Task: estimate the PBEsol result for HgZnSn2As4 (I-4).
Answer: ΔEf -0.07 eV atom⁻¹